cubic MoRu2Al [Fm-3m] was studied in DFT-r2SCAN, where its electronic density of states near the Fermi level (within about 0.2 eV) equals 0.926 states/eV per atom, its mean Fermi speed equals 2.523 10⁵ m/s, its Voigt–Reuss–Hill shear modulus equals 95.08 GPa, its modulus of elasticity (Hill average) equals 254.7 GPa, its elastic tensor component C11 equals 353.0 GPa and its elastic tensor component C12 equals 219.7 GPa. tetragonal NaAuCl2 [P4/mmm] (with the lattice vectors of NaAgCl2) was studied in revPBE (remark: doubtful), where its electronic density of states near the Fermi level (within about 0.2 eV) equals 0.112 states/eV per atom. Within RPBE, a nanosheet of MoSeTe (isotropic in-plane strain of +4.5%) (remark: doubtful) is found to have an electronic density of states near the Fermi level (within about 0.2 eV) of 0.295 states/eV per atom. trigonal HfMoCN [P3m1] was studied in DFT-PBE, where its electronic density of states near the Fermi level (within about 0.2 eV) equals 0.348 states/eV per atom and its mean Fermi speed equals 3.602 10⁵ m/s. W3SiC4 [P-43m] was studied in PBE+SOC, where its electronic density of states near the Fermi level (within about 0.2 eV) equals 0.482 states/eV per atom. Within DFT-PBEsol, orthorhombic NbTi3C4 [Pmmm] (under biaxial strain of -2.4% in the (001) plane) (remark: doubtful: the k-mesh, or the interpolation on it, may be too coarse) is found to have an electronic density of states near the Fermi level (within about 0.2 eV) of 0.244 states/eV per atom. Within PBE+rVV10L, orthorhombic CdSrCuO3 [Imm2] is found to have an electronic density of states near the Fermi level (within about 0.2 eV) of 0.122 states/eV per atom. Within DFT-PBE, hexagonal MoN [P6_3mc] (under 8 GPa pressure) is found to have an electronic density of states near the Fermi level (within about 0.2 eV) of 0.703 states/eV per atom and a mean Fermi speed of 3.798 10⁵ m/s. ZrTaCSi [R3m] (at 9 GPa) was studied in LAK, where its electronic density of states near the Fermi level (within about 0.2 eV) equals 0.561 states/eV per atom and its mean Fermi speed equals 4.699 10⁵ m/s. Within DFT-PBE, rhombohedral TiWCP [R3m] (under biaxial strain of +3.6% in the (10-10) plane) is found to have an electronic density of states near the Fermi level (within about 0.2 eV) of 0.571 states/eV per atom and a mean Fermi speed of 3.624 10⁵ m/s. rock-salt HfN [Fm-3m] (at 20 GPa) was studied in DFT-r2SCAN, where its electronic density of states near the Fermi level (within about 0.2 eV) equals 0.276 states/eV per atom and its mean Fermi speed equals 11.74 10⁵ m/s. Within DFT-r2SCAN, cubic Nb6PtAu [Pm-3] is found to have an electronic density of states near the Fermi level (within about 0.2 eV) of 1.151 states/eV per atom.